Zr4AsTe5 [R-3m] by DFT-r2SCAN -> cell volume per atom 28.3 A^3/atom
orthorhombic NbCoRu (011) [Imma] by DFT-r2SCAN -> E_surf 2.74 J/m²
rhombohedral Mg8FeIr7F48 [R-3] by DFT-r2SCAN -> cell volume per atom 12.5 A^3/atom
monoclinic KBi(CO3)2 (001) [C2/c] by DFT-r2SCAN -> ionization potential (IP) 6.81 eV
orthorhombic Pr2MnN3 [Immm] by r²SCAN+rVV10 -> ΔHf -1.31 eV atom⁻¹
tetragonal Zn4Te3Se [I-42m] by the study of doping limits (r²SCAN+rVV10, against HSE06's band edges) -> p-type doping limit relative to the valence band maximum -0.53 eV, CBM energy minus n-type Fermi-level pinning energy 0.307 eV
orthorhombic CrVO4 by r²SCAN+U, quasi-harmonic to first order -> orientation-averaged CLTE at 300 K calculated with r²SCAN+U 4.4 ppm/K, r2SCAN+U mean CLTE, 300 K to 1000 K 5.8 ppm/K, average Grüneisen parameter at 300 K (r2SCAN+U) 0.53, αK_T at 300 K from r²SCAN+U 1.34 MPa/K
orthorhombic SrMgO2 [Pnma] by DFT-HSE06 -> cell volume per atom 13.8 A^3/atom
cubic TiIr (211) [Pm-3m] by r²SCAN+rVV10 -> E_surf 1.94 J/m²
CsCl-type TmCd (110) by DFT-r2SCAN -> E_surf 1.15 J/m²
monoclinic MgTeO4 [P2/c] by r²SCAN+rVV10 -> magnetic moment 0.00 μB/atom
cubic Zr3MoC4 [Pm-3m] by DFT-r2SCAN -> density 7.06 g/cm³, cohesive energy per atom 7.31 eV atom⁻¹, density of states at the Fermi level 0.357 per eV per atom